Computed values

## a C dangling bond (backed by three C) near the interface of SiO2 on diamond(111), 0.9 Å into the diamond from interface 1
DFT-HSE06 results
remark: one site in one model; this method failed its lab check on Si and SiC
transition level above valence band of amorphous SiO2 (0/-1): 6.86 eV
transition level below conduction band of amorphous SiO2 (0/-1): 0.61 eV

## O vacancy near the SiO₂ interface on the polar faces of 4H-SiC (model 3), 1.1 Å deep in amorphous SiO₂ measured from interface 1, SiO₂ on the (0001) Si face of 4H-SiC, site bonded to 2 Si atoms
DFT-HSE06 results
remark: one site in one model; a metastable level; this method missed its lab check
transition level above valence band of amorphous SiO2 (+1/0): 3.08 eV
transition level below conduction band of amorphous SiO2 (+1/0): 4.39 eV

## interstitial O near the interface of SiO2 on Si0.75Ge0.25(001) strained to Si, 2.4 Å into the amorphous SiO2 from interface 1, bonded to 2 Si at charge 0, bonded to 2 Si at charge -2
DFT-HSE06 results
remark: one site in one model; the defect moves or rebonds away from this site; its depth differs with its charge; this method missed its lab check
transition level above valence band of amorphous SiO2 (-1/-2): 4.81 eV
transition level below conduction band of amorphous SiO2 (-1/-2): 2.67 eV